Computed values

Task: estimate the DFT-HSE06 result for Zr replacing La neighboring an O self-interstitial in hexagonal lanthana [P-3m1, no. 164] (charge +2, spin 1/2, about C1 symmetry, nucleus: La with 8 O at 2.30 to 2.88 Å, 2.88 Å from the atom with the most spin) (remark: the isotropic part lacks core polarization).
Answer: isotropic ¹³⁹La hyperfine coupling a -14.7 MHz and axial ¹³⁹La hyperfine coupling b (A∥ = a + 2b) -1.74 MHz

Q: What does PBEsol on HSE06 geometries give for La replacing Al neighboring Zr replacing Al in alpha-aluminum oxide (charge +2, spin 1/2, about C1 symmetry, nucleus: La with 11 O at 2.13 to 3.07 Å, part of the defect, 4.13 Å from the atom with the most spin) (remark: the isotropic part lacks core polarization)?
A: The isotropic ¹³⁹La hyperfine coupling a is -14.9 MHz and the axial ¹³⁹La hyperfine coupling b (A∥ = a + 2b) is 66.0 MHz.

Q: What does DD-PBE0 on HSE06 geometries give for La replacing Zr neighboring Ti replacing Zr in monoclinic zirconium dioxide [P2_1/c, no. 14] (charge -2, spin 1/2, about C1 symmetry, nucleus: La with 7 O at 2.27 to 2.48 Å, part of the defect, 3.8 Å from the atom with the most spin) (remark: hardly checked against measurements for such a metal; the isotropic part lacks core polarization)?
A: The isotropic ¹³⁹La hyperfine coupling a is 5.75 MHz and the axial ¹³⁹La hyperfine coupling b (A∥ = a + 2b) is 0.54 MHz.